Formula & Symmetry & Functional & Result \\
\hline
BaAg2Te2Se6 & P-1 & r2SCAN+rVV10 & per-atom electron population of the occupied Ag(4d) states 9.8; barycentre of the filled part of the Ag 4d band referenced to the valence band edge Ev -3.66 eV; per-atom electron population of the occupied Ba(5p) states 6.0; barycentre of the filled part of the Ba 5p band referenced to the valence band edge Ev -12.85 eV; per-atom electron population of the occupied Te(5s) states 1.9; barycentre of the filled part of the Te 5s band referenced to the valence band edge Ev -11.79 eV \\
SrCeI4 & C2/c & r2SCAN+U & per-atom electron population of the occupied Ce(5d) states 1.8; per-atom electron population of the occupied Ce(4f) states 1.4; EF-referenced center of mass of the occupied Ce 4f partial DOS -1.02 eV; per-atom electron population of the occupied I(5p) states 5.5; EF-referenced center of mass of the occupied I 5p partial DOS -4.66 eV \\
AuGaBr5 & C2/c & r2SCAN+rVV10 & per-atom electron population of the occupied Au(5d) states 9.4; EF-referenced center of mass of the occupied Au 5d partial DOS -3.77 eV; per-atom electron population of the occupied Ga(4s) states 1.0; EF-referenced center of mass of the occupied Ga 4s partial DOS -8.26 eV; per-atom electron population of the occupied Ga(4p) states 1.6; per-atom electron population of the occupied Br(4p) states 5.3 \\
AuAs3Te4 & I4/mmm & r2SCAN+rVV10 & per-atom electron population of the occupied Te(5s) states 1.9; EF-referenced center of mass of the occupied Te 5s partial DOS -11.78 eV; per-atom electron population of the occupied Te(5p) states 4.0; EF-referenced center of mass of the occupied Te 5p partial DOS -3.77 eV \\
Sr4Pt2Zn3 & C2/m & r2SCAN & per-atom electron population of the occupied Pt(5d) states 9.5; EF-referenced center of mass of the occupied Pt 5d partial DOS -3.15 eV; per-atom electron population of the occupied Zn(3d) states 10; EF-referenced center of mass of the occupied Zn 3d partial DOS -7.33 eV \\
C12H10FN3O & P21 & r2SCAN+rVV10 & per-atom electron population of the occupied C(2p) states 2.8; barycentre of the filled part of the C 2p band referenced to the valence band edge Ev -5.47 eV; per-atom electron population of the occupied H(1s) states 0.7; barycentre of the filled part of the H 1s band referenced to the valence band edge Ev -6.72 eV; per-atom electron population of the occupied O(2p) states 4.6; barycentre of the filled part of the O 2p band referenced to the valence band edge Ev -3.57 eV \\
Cs3BiF6 & P21/c & r2SCAN & per-atom electron population of the occupied Cs(5p) states 5.9; barycentre of the filled part of the Cs 5p band referenced to the valence band edge Ev -6.33 eV; per-atom electron population of the occupied Bi(6s) states 1.9; barycentre of the filled part of the Bi 6s band referenced to the valence band edge Ev -7.15 eV; per-atom electron population of the occupied Bi(6p) states 1.0; barycentre of the filled part of the Bi 6p band referenced to the valence band edge Ev -3.70 eV \\
Cu3Cr8SnS16 & R3m & r2SCAN & per-atom electron population of the occupied Sn(5p) states 1.9; per-atom electron population of the occupied S(3p) states 4.7; EF-referenced center of mass of the occupied S 3p partial DOS -3.58 eV \\
Ag2Au3In & Cmmm & r2SCAN & per-atom electron population of the occupied In(5p) states 2.4; EF-referenced center of mass of the occupied In 5p partial DOS -4.23 eV \\
AlPS4 & I222 & r2SCAN+rVV10 & per-atom electron population of the occupied Al(3p) states 1.6; per-atom electron population of the occupied P(3p) states 2.8; per-atom electron population of the occupied S(3p) states 4.5; barycentre of the filled part of the S 3p band referenced to the valence band edge Ev -2.48 eV \\
Co3GeSi2 & P6/mmm & r2SCAN & per-atom electron population of the occupied Co(3d) states 8.0; EF-referenced center of mass of the occupied Co 3d partial DOS -2.15 eV; per-atom electron population of the occupied Ge(4s) states 1.5; EF-referenced center of mass of the occupied Ge 4s partial DOS -9.20 eV; per-atom electron population of the occupied Ge(4p) states 2.6; EF-referenced center of mass of the occupied Ge 4p partial DOS -4.08 eV \\
NaCa2Cl5 & Cmcm & r2SCAN+rVV10 & per-atom electron population of the occupied Cl(3p) states 5.8; barycentre of the filled part of the Cl 3p band referenced to the valence band edge Ev -1.23 eV \\
NiIr4In5 & P4/mmm & r2SCAN & per-atom electron population of the occupied In(5p) states 2.1; EF-referenced center of mass of the occupied In 5p partial DOS -4.56 eV \\
TiPd5Pt6 & Immm & r2SCAN & per-atom electron population of the occupied Ti(3d) states 2.7; EF-referenced center of mass of the occupied Ti 3d partial DOS -2.89 eV; per-atom electron population of the occupied Pd(4d) states 9.2; EF-referenced center of mass of the occupied Pd 4d partial DOS -2.84 eV; per-atom electron population of the occupied Pt(5d) states 8.9; EF-referenced center of mass of the occupied Pt 5d partial DOS -3.29 eV \\
AgRhF4 & P21/c & r2SCAN & per-atom electron population of the occupied Ag(4d) states 9.9; barycentre of the filled part of the Ag 4d band referenced to the valence band edge Ev -1.55 eV; per-atom electron population of the occupied Rh(4d) states 7.1; barycentre of the filled part of the Rh 4d band referenced to the valence band edge Ev -2.61 eV; per-atom electron population of the occupied F(2p) states 5.6; barycentre of the filled part of the F 2p band referenced to the valence band edge Ev -5.28 eV \\
Y6Pt2AsSe3 & C2/m & r2SCAN & per-atom electron population of the occupied Y(4d) states 2.0; EF-referenced center of mass of the occupied Y 4d partial DOS -3.07 eV; per-atom electron population of the occupied Pt(5d) states 9.0; EF-referenced center of mass of the occupied Pt 5d partial DOS -3.62 eV; per-atom electron population of the occupied As(4s) states 1.5; EF-referenced center of mass of the occupied As 4s partial DOS -11.10 eV \\
NiIrB & F-43m & r2SCAN & per-atom electron population of the occupied Ni(3d) states 8.8; EF-referenced center of mass of the occupied Ni 3d partial DOS -2.09 eV; per-atom electron population of the occupied Ir(5d) states 7.9; EF-referenced center of mass of the occupied Ir 5d partial DOS -3.72 eV; per-atom electron population of the occupied B(2p) states 2.6; EF-referenced center of mass of the occupied B 2p partial DOS -5.15 eV \\
CaVSbO6 & P-31c & r2SCAN & per-atom electron population of the occupied V(3d) states 2.8; barycentre of the filled part of the V 3d band referenced to the valence band edge Ev -3.17 eV; per-atom electron population of the occupied Sb(5s) states 0.7; barycentre of the filled part of the Sb 5s band referenced to the valence band edge Ev -7.19 eV; per-atom electron population of the occupied Sb(5p) states 1.0; barycentre of the filled part of the Sb 5p band referenced to the valence band edge Ev -4.17 eV \\
Sr2La4Sb3N2 & I4/mmm & r2SCAN+rVV10 & per-atom electron population of the occupied La(5d) states 1.8; EF-referenced center of mass of the occupied La 5d partial DOS -2.58 eV; per-atom electron population of the occupied La(4f) states 0.2; EF-referenced center of mass of the occupied La 4f partial DOS -1.99 eV; per-atom electron population of the occupied Sb(5s) states 1.6; EF-referenced center of mass of the occupied Sb 5s partial DOS -9.02 eV \\
Rb3Gd(PO4)2 & P-3m1 & r2SCAN & per-atom electron population of the occupied P(3p) states 1.1; barycentre of the filled part of the P 3p band referenced to the valence band edge Ev -4.67 eV; per-atom electron population of the occupied O(2p) states 5.1; barycentre of the filled part of the O 2p band referenced to the valence band edge Ev -2.38 eV \\
Pd7Cu4In & P-1 & r2SCAN & per-atom electron population of the occupied Pd(4d) states 9.4; EF-referenced center of mass of the occupied Pd 4d partial DOS -2.65 eV; per-atom electron population of the occupied Cu(3d) states 9.8; EF-referenced center of mass of the occupied Cu 3d partial DOS -2.21 eV; per-atom electron population of the occupied In(5s) states 1.1; EF-referenced center of mass of the occupied In 5s partial DOS -6.64 eV \\
LaY2Ir9 & R-3m & r2SCAN & per-atom electron population of the occupied La(5d) states 2.3; EF-referenced center of mass of the occupied La 5d partial DOS -3.13 eV; per-atom electron population of the occupied La(4f) states 0.2; EF-referenced center of mass of the occupied La 4f partial DOS -2.00 eV; per-atom electron population of the occupied Y(4d) states 2.1; EF-referenced center of mass of the occupied Y 4d partial DOS -2.77 eV \\
Rb2InTiBr6 & P21/c & r2SCAN+U+rVV10 & per-atom electron population of the occupied Rb(4p) states 6.0; barycentre of the filled part of the Rb 4p band referenced to the valence band edge Ev -10.28 eV; per-atom electron population of the occupied In(5s) states 1.9; barycentre of the filled part of the In 5s band referenced to the valence band edge Ev -2.38 eV; per-atom electron population of the occupied In(5p) states 0.9; per-atom electron population of the occupied Ti(3d) states 2.4 \\
Ba3CrTa2O9 & C2/m & r2SCAN+U & per-atom electron population of the occupied Ba(5p) states 5.9; barycentre of the filled part of the Ba 5p band referenced to the valence band edge Ev -13.18 eV; per-atom electron population of the occupied Cr(3d) states 4.4; barycentre of the filled part of the Cr 3d band referenced to the valence band edge Ev -2.06 eV; per-atom electron population of the occupied Ta(5d) states 2.4; barycentre of the filled part of the Ta 5d band referenced to the valence band edge Ev -6.05 eV \\